DFT (r2SCAN) predicts that orthorhombic MoV2Hf [Immm] has a DOS at EF with SOC of 1.03 per eV per atom.
r2SCAN+rVV10 gives rhombohedral Pb2SbAt [R-3m] a DOS at EF with SOC of 0.04 per eV per atom.
DFT (r2SCAN) gives BaRh6Sb4 [P-6m2] a DOS at EF with SOC of 0.56 per eV per atom.
DFT (r2SCAN) predicts that cubic InPtRuZr [F-43m] has a DOS at EF with SOC of 0.40 per eV per atom.
DFT (r2SCAN) gives tetragonal Zn4Ir2Ni [I4/mmm] a DOS at EF with SOC of 0.18 per eV per atom and an atomisation energy per atom including spin-orbit effects of 3.55 eV atom⁻¹.
r2SCAN+rVV10 gives Rb3Sc3CrTe8 [R-3m] a DOS at EF with SOC of 0.21 per eV per atom.
DFT (r2SCAN) gives orthorhombic PtPd2Sr6 [Pnnm] a DOS at EF with SOC of 0.40 per eV per atom.
DFT (r2SCAN) gives monoclinic PtPd3Ni2 [C2/m] a DOS at EF with SOC of 0.83 per eV per atom.
DFT (r2SCAN) predicts that LaPtIn3 [I4mm] has a DOS at EF with SOC of 0.48 per eV per atom.
DFT (r2SCAN) gives monoclinic PtRhLa4 [C2/c] a DOS at EF with SOC of 0.99 per eV per atom and an atomisation energy per atom including spin-orbit effects of 5.01 eV atom⁻¹.
DFT (r2SCAN) gives cubic AgNi4Hf [F-43m] a DOS at EF with SOC of 0.62 per eV per atom.
DFT (r2SCAN) predicts that La6Sn3N2 [I4/mmm] has a DOS at EF with SOC of 0.15 per eV per atom.
DFT (r2SCAN) gives tetragonal AuIr3La2Sb4 [P-4m2] a DOS at EF with SOC of 0.44 per eV per atom.
DFT (r2SCAN) gives hexagonal InIrGd [P-62m] a DOS at EF with SOC of 0.66 per eV per atom.
r2SCAN+U predicts that hexagonal AuNiO2 [P63/mmc] has a DOS at EF with SOC of 0.56 per eV per atom.
r2SCAN+rVV10 gives Y6MgTe8 [Fm-3m] a DOS at EF with SOC of 0.28 per eV per atom.
DFT (r2SCAN) predicts that tetragonal Mo2WV [P4/mmm] has a DOS at EF with SOC of 0.42 per eV per atom.
DFT (r2SCAN) predicts that tetragonal Au2CaBa2 [P4/mbm] has a DOS at EF with SOC of 0.78 per eV per atom.
r2SCAN+rVV10 predicts that monoclinic NiNb2Te6 [C2/m] has a DOS at EF with SOC of 0.27 per eV per atom.
DFT (r2SCAN) predicts that SrPd2Sn [Pnma] has a DOS at EF with SOC of 0.44 per eV per atom.
DFT (r2SCAN) predicts that tetragonal Zr3Sb5 [P-4n2] has a DOS at EF with SOC of 0.39 per eV per atom.
DFT (r2SCAN) gives monoclinic Zn2Au2Cu3 [C2/m] a DOS at EF with SOC of 0.27 per eV per atom.
DFT (r2SCAN) gives HfRuRhGe [I-4m2] a DOS at EF with SOC of 0.25 per eV per atom.
r2SCAN+rVV10 predicts that trigonal TiMnTe4 [P-3m1] has a DOS at EF with SOC of 0.53 per eV per atom.
DFT (r2SCAN) gives monoclinic PtNi [Pm] a DOS at EF with SOC of 0.82 per eV per atom and an atomisation energy per atom including spin-orbit effects of 4.94 eV atom⁻¹.
DFT (r2SCAN) gives CaAu3Al2 [Pnma] a DOS at EF with SOC of 0.38 per eV per atom.
DFT (r2SCAN) gives ZrTi3Bi2 [C2/m] a DOS at EF with SOC of 0.50 per eV per atom.
DFT (r2SCAN) predicts that tetragonal CuPt12Mg3 [P4/mmm] has a DOS at EF with SOC of 0.83 per eV per atom and an atomisation energy per atom including spin-orbit effects of 4.90 eV atom⁻¹.
DFT (r2SCAN) predicts that tetragonal ZnCu4Pt5 [P4/mmm] has a DOS at EF with SOC of 0.57 per eV per atom and an atomisation energy per atom including spin-orbit effects of 4.52 eV atom⁻¹.
r2SCAN+rVV10 gives rhombohedral BiSb3 [R-3m] a DOS at EF with SOC of 0.10 per eV per atom.
DFT (r2SCAN) predicts that hexagonal Laves phase Os2Tb has a DOS at EF with SOC of 0.94 per eV per atom.
r2SCAN+rVV10 gives orthorhombic Bi2In6Ir [Amm2] a DOS at EF with SOC of 0.47 per eV per atom.